DFT results

r²SCAN ΔSCF on r²SCAN+rVV10 geometries run on amorphous InGaZnO4 with 6.9 OH per nm², surface Ga atom (bonded to 4 O, and to N of the adsorbate; 0.7 Å below the adsorbate-free surface's top heavy atom) beside reacted ZrCp(NMe2)3 (turned into C11H24N3Zr (with H from the slab, on Ga and O)), coverage 0.86 per nm² (remark: its lab check passed, but had no case like this; one small patch, and a learned potential made the glass; the surface is metastable, as it has a lower form; its calibration, in a metal, may not carry over; other products may be lower) finished: gallium 2p3/2 ionisation energy referred to the adsorbate-free surface's vacuum level after calibration against a single measured line = 1122.15 eV
PBEsol ΔSCF on r²SCAN+rVV10 geometries run on OH/H-terminated GaN(10-10) (one OH on each top-layer Ga, one H on each top-layer N) (remark: its lab check passed, but had no case like this; its calibration, in a metal, may not carry over) finished: Ga 2p3/2 binding energy (interior line, about 6 Å deep, referenced to the vacuum level, calibrated to one measured line) = 1121.91 eV